Simulation summary

compound, symmetry, system, theory, remark, conductance in the ballistic limit [G₀], ballistic conductance normalised to cross-sectional area [×10¹⁵ S/m²], per-area ballistic conductance ratio (G/A)/(G/A)_bulk, ratio of electrical conductivity to that of the bulk for a common constant relaxation time, majority-spin fraction of the ballistic conductance [%]
cobalt monosilicide, No. 198, "freestanding [111]-oriented nanowire, 1.32 nm in diameter,, 98 atoms per repeat, as Co49Si49, 300 K, current along the wire", RPBE on rescaled r2SCAN geometries, not checked against measurements, 3.00, 0.165, 2.15, 1.80, 59
OsAl, No. 221, "freestanding [100]-oriented nanowire, 0.59 nm in diameter,, 6 atoms per repeat, as Al3Os3, 300 K, current along the wire", PBEsol on rescaled r2SCAN geometries, "not checked against measurements; its moments gain little, and may vanish with more k-points", 4.99, 1.44, 1.14, 0.637, 41